orthorhombic Mo2SiS6 [Cmm2], (130) facet | r²SCAN+rVV10 | surface energy γ: 0.84 J m⁻²